Simulation summary

A substitutional bromine impurity at the selenium site in BaCu₂Se₂ (Pnma, No. 62) (4c site at fractional coordinates (0.34, 0.25, 0.46), growth optimized for forming this defect) was studied in r2SCAN with HSE06 band edges (remark: further charges may be stable), where its formation energy E_f of the defect with charge +1 for a Fermi level at the top of the valence band equals 0.94 eV and its formation energy E_f of the defect with charge 0 for a Fermi level at the top of the valence band equals 2.62 eV.